Task: estimate the HSE06 hybrid DFT result for H interstitial close to the Ge(001)/HfO2 interface (0.4 Å into the Ge from interface 2, the lower (001) face of Ge against HfO2, bonded to 1 O at charge +1, bonded to 1 O at charge -1) (remark: one site in one model; one charge is only metastable; includes a wider rearrangement of the stack; its rebonding leaves an atom further out short of a bond; the H stays a proton, with its electrons on the stack's own atoms; its depth differs with its charge; this method missed its lab check).
Answer: transition level above valence band of Ge (0/-1) -0.81 eV, transition level below conduction band of Ge (0/-1) 1.48 eV, transition level above valence band of amorphous HfO2 (0/-1) 0.98 eV and transition level below conduction band of amorphous HfO2 (0/-1) 4.58 eV

Task: estimate the HISS result for O vacancy close to the Ge(001)/SiO2 interface (0.4 Å from interface 2 into the Ge, bonded to 2 Ge atoms) (remark: one site in one model; one charge is only metastable; the same calculation in HSE06 missed its lab check).
Answer: transition level above valence band of Ge (0/-1) 2.15 eV and transition level above valence band of Ge (0/-2) 1.46 eV

Task: estimate the HISS result for H interstitial close to the Ge(001)/Al2O3 interface (0.2 Å into the Ge from interface 1, the upper (001) face of Ge against Al2O3, bonded to 1 O at charge +1, bonded to 1 Ge at charge -1) (remark: one site in one model; a metastable level in HSE06; not converged with the cell's size; the same calculation in HSE06 missed its lab check).
Answer: transition level above valence band of Ge (0/-1) 0.21 eV

Task: estimate the HISS result for an O vacancy near the interface of GeO2 on Ge(111) (0.6 Å into the amorphous GeO2 from interface 1, at a site bonded to 2 Ge) (remark: one site in one model; one charge is only metastable; the same calculation in HSE06 missed its lab check).
Answer: transition level above valence band of Ge (+1/0) -1.20 eV, transition level above valence band of Ge (0/-1) 1.36 eV and transition level above valence band of Ge (-1/-2) 1.42 eV